{"compound": "ordered Hg₀.₂₅Zn₀.₇₅Se", "space_group": "P3m1, no. 156", "method": "PET-OMAD-S (machine-learned potential)", "isotropic shear modulus μ (Hill approximation) [GPa]": 22.74, "aggregate Young's modulus Y (VRH) [GPa]": 60.25, "second-order elastic constant C11 [GPa]": 85.78, "second-order elastic constant C12 [GPa]": 43.92, "second-order elastic constant C13 [GPa]": 35.89, "second-order elastic constant C33 [GPa]": 114.8}
{"compound": "ordered SrRhGe₀.₅Si₀.₅", "space_group": "P4mm, no. 99", "method": "PET-OMat-S (machine-learned potential)", "isotropic shear modulus μ (Hill approximation) [GPa]": 37.12, "aggregate Young's modulus Y (VRH) [GPa]": 90.60, "second-order elastic constant C11 [GPa]": 120.1, "second-order elastic constant C12 [GPa]": 37.09, "second-order elastic constant C13 [GPa]": 31.93, "second-order elastic constant C33 [GPa]": 65.96}
{"compound": "Pd3PtAg2S6", "space_group": "P-3m1", "method": "PBEsol", "isotropic shear modulus μ (Hill approximation) [GPa]": 21.32, "aggregate Young's modulus Y (VRH) [GPa]": 58.30, "second-order elastic constant C11 [GPa]": 128.0, "second-order elastic constant C12 [GPa]": 59.44, "second-order elastic constant C13 [GPa]": 55.20, "second-order elastic constant C33 [GPa]": 82.07}
{"compound": "ScGaCO", "space_group": "R-3m", "method": "MACE-MPA-0 (machine-learned potential)", "isotropic shear modulus μ (Hill approximation) [GPa]": 82.94, "aggregate Young's modulus Y (VRH) [GPa]": 215.1, "second-order elastic constant C11 [GPa]": 324.8, "second-order elastic constant C12 [GPa]": 126.7, "second-order elastic constant C13 [GPa]": 110.9, "second-order elastic constant C33 [GPa]": 252.5}
{"compound": "ordered Sb₂Te₂Se₀.₅S₀.₅", "space_group": "P2/m, no. 10", "method": "rVV10", "isotropic shear modulus μ (Hill approximation) [GPa]": 20.52, "aggregate Young's modulus Y (VRH) [GPa]": 51.66, "Poisson's ratio (Hill)": 0.259, "longitudinal wave velocity of the polycrystalline aggregate [km s⁻¹]": 3.289, "transverse wave speed c_T in a polycrystalline solid [km s⁻¹]": 1.876, "θ_D from elastic constants [K]": 196.4}
{"compound": "ordered Cs₀.₅K₀.₅ZnP", "space_group": "P3̄m1, no. 164", "method": "PET-OMat-S (machine-learned potential)", "isotropic shear modulus μ (Hill approximation) [GPa]": 22.96, "aggregate Young's modulus Y (VRH) [GPa]": 56.56, "second-order elastic constant C11 [GPa]": 100.2, "second-order elastic constant C12 [GPa]": 28.03, "second-order elastic constant C13 [GPa]": 9.58, "second-order elastic constant C33 [GPa]": 48.13}
{"compound": "Ga3AlN2P2", "space_group": "Amm2", "method": "PET-OMAD-S (machine-learned potential)", "isotropic shear modulus μ (Hill approximation) [GPa]": 62.15, "aggregate Young's modulus Y (VRH) [GPa]": 158.3, "Poisson's ratio (Hill)": 0.273, "estimated Vickers hardness (empirical correlation) [GPa]": 9.385, "longitudinal wave velocity of the polycrystalline aggregate [km s⁻¹]": 6.689, "transverse wave speed c_T in a polycrystalline solid [km s⁻¹]": 3.736}
{"compound": "Cs₂SiCl₆", "space_group": "Fm3̄m, no. 225", "method": "MACE-MPA-0 (machine-learned potential)", "isotropic shear modulus μ (Hill approximation) [GPa]": 4.86, "aggregate Young's modulus Y (VRH) [GPa]": 12.11, "second-order elastic constant C11 [GPa]": 13.81, "second-order elastic constant C12 [GPa]": 5.03, "second-order elastic constant C44 [GPa]": 5.20, "Poisson's ratio (Hill)": 0.246}
{"compound": "Ag2In2TeSe3", "space_group": "C2", "method": "PBEsol", "isotropic shear modulus μ (Hill approximation) [GPa]": 14.30, "aggregate Young's modulus Y (VRH) [GPa]": 39.23, "maximum zone-centre vibrational frequency of the computational cell [cm-1]": 200.0, "mixing energy relative to AgInTe₂ and AgInSe₂ in the I4̄2d structure [meV per atom]": 6.301, "Poisson's ratio (Hill)": 0.372, "longitudinal wave velocity of the polycrystalline aggregate [km s⁻¹]": 3.455}
{"compound": "Si₂Ge₃C", "space_group": "Imm2, no. 44", "method": "SevenNet-l3i5 (machine-learned potential)", "remark": "doubtful: it relaxed to a cell whose proportions differ from the given one's by over 8%", "isotropic shear modulus μ (Hill approximation) [GPa]": 29.45, "aggregate Young's modulus Y (VRH) [GPa]": 77.88, "maximum zone-centre vibrational frequency of the computational cell [cm-1]": 521.4, "mixing energy relative to Si₅C and Ge₅C in the Imm2 structure [meV per atom]": 98.25, "Poisson's ratio (Hill)": 0.322, "estimated Vickers hardness (empirical correlation) [GPa]": 4.447}
{"compound": "Pb₃CdTe₄", "space_group": "P4/mmm, no. 123", "method": "PBEsol", "isotropic shear modulus μ (Hill approximation) [GPa]": 23.95, "aggregate Young's modulus Y (VRH) [GPa]": 61.23, "second-order elastic constant C11 [GPa]": 76.15, "second-order elastic constant C12 [GPa]": 47.35, "second-order elastic constant C13 [GPa]": 12.44, "second-order elastic constant C33 [GPa]": 117.0}
{"compound": "Ba₂ZnO₂BrCl", "space_group": "Cm, no. 8", "method": "MACE-MPA-0 (machine-learned potential)", "isotropic shear modulus μ (Hill approximation) [GPa]": 11.93, "aggregate Young's modulus Y (VRH) [GPa]": 31.78, "maximum zone-centre vibrational frequency of the computational cell [cm-1]": 676.6, "mixing energy relative to Ba₂ZnO₂Cl₂ and Ba₂ZnO₂Br₂ in the C2/m structure [meV per atom]": 2.095, "Poisson's ratio (Hill)": 0.332, "longitudinal wave velocity of the polycrystalline aggregate [km s⁻¹]": 3.222}
{"compound": "Pb₇SnS₈", "space_group": "Fm3̄m, no. 225", "method": "PET-OMat-S (machine-learned potential)", "isotropic shear modulus μ (Hill approximation) [GPa]": 26.47, "aggregate Young's modulus Y (VRH) [GPa]": 67.67, "second-order elastic constant C11 [GPa]": 123.6, "second-order elastic constant C12 [GPa]": 14.43, "second-order elastic constant C44 [GPa]": 15.55, "Poisson's ratio (Hill)": 0.278}
{"compound": "Cs₂Rb₂OBr₂", "space_group": "I4/mmm, no. 139", "method": "PBEsol", "isotropic shear modulus μ (Hill approximation) [GPa]": 5.69, "aggregate Young's modulus Y (VRH) [GPa]": 14.96, "second-order elastic constant C11 [GPa]": 30.70, "second-order elastic constant C12 [GPa]": 5.45, "second-order elastic constant C13 [GPa]": 5.92, "second-order elastic constant C33 [GPa]": 24.56}
{"compound": "CdGa₂SiO₆", "space_group": "P3̄m1, no. 164", "method": "rVV10", "isotropic shear modulus μ (Hill approximation) [GPa]": 30.14, "aggregate Young's modulus Y (VRH) [GPa]": 80.47, "second-order elastic constant C11 [GPa]": 197.9, "second-order elastic constant C12 [GPa]": 130.5, "second-order elastic constant C13 [GPa]": 39.07, "second-order elastic constant C33 [GPa]": 71.03}
{"compound": "V₂CuPd₅", "space_group": "I4/mmm, no. 139", "method": "SevenNet-0 (machine-learned potential)", "isotropic shear modulus μ (Hill approximation) [GPa]": 45.91, "aggregate Young's modulus Y (VRH) [GPa]": 125.9, "maximum zone-centre vibrational frequency of the computational cell [cm-1]": 246.3, "mixing energy relative to VCu₃ and VPd₃ in the P4/mmm structure [meV per atom]": -34.56, "Poisson's ratio (Hill)": 0.371, "longitudinal wave velocity of the polycrystalline aggregate [km s⁻¹]": 4.736}